Simulation summary

formula; symmetry; functional; remark; result; experimental value
AgFeCl5; P21/m, monoclinic; r2SCAN+rVV10; -; mean atomic volume 27.5 Å³ per atom; -
TeSe2; P-3m1; vdW-DF-cx; -; E_exf 25.1 meV Å⁻²; -
SmCd3; Pm-3m; r2SCAN meta-GGA; 4f moments left out; magnetic moment 0.00 μB per atom; -
YGeTe; P4/nmm; r2SCAN meta-GGA; -; bulk modulus K 59 GPa; -
Li2Cu; Ibam, orthorhombic; r2SCAN+rVV10; -; mean atomic volume 16.4 Å³ per atom; -
LiIn2AlCl6; Fm-3m; r2SCAN+rVV10; -; mean atomic volume 22.7 Å³ per atom; -
SrLaCoFeO6; R3; r2SCAN meta-GGA; -; "density 6.44 g/cm^3; energy above the lowest-energy combination of other phases 11 meV atom⁻¹; atomization energy per atom 5.63 eV per atom; total density of states (TDOS) at EF 0.08 per eV per atom"; -
YNiSi; P4/nmm; r2SCAN meta-GGA; -; calculated energy gap 0.00 eV; -
SrCu3O4; Pm-3n, cubic; r2SCAN meta-GGA; -; "maximum atomic magnetic moment μ_max 0.51 μB; magnetization 0.00 T; E(lowest non-FM order) − E(FM) -44 meV per magnetic atom"; -
Ir; -; DFT (PBE); -; "density 22.02 g/cm^3; energy above the lowest-energy combination of other phases 0 meV atom⁻¹; atomization energy per atom 7.34 eV per atom; total density of states (TDOS) at EF 0.95 per eV per atom"; density = 22.4 g/cm³ (from specific gravity), cohesive energy = 6.94 eV per atom (0 K)
Sb4As2Te3; P-3m1, trigonal; r2SCAN+rVV10; -; enthalpy of formation -0.04 eV per atom; -
Mn7Bi8; P-3m1, trigonal; r2SCAN+rVV10; -; mean atomic volume 24.5 Å³ per atom; -
HgB2O3F2; Cm; r2SCAN+rVV10; -; "shear modulus 37.2 GPa; E 90.6 GPa"; -
AgAsSe2; R-3m, rhombohedral; r2SCAN+rVV10; -; enthalpy of formation -0.10 eV per atom; AgAsSe2 (phase not stated): formation enthalpy = -54.4 kJ/mol (298 K, EMF)
Tl4HgTeSe2; Ibam, orthorhombic; HSE06 hybrid DFT; -; calculated energy gap 0.26 eV; -
RhIrTe4; Pmn21, orthorhombic; r2SCAN meta-GGA; the crystal is unstable; energy released on O2 uptake 2.81 eV per molecule; -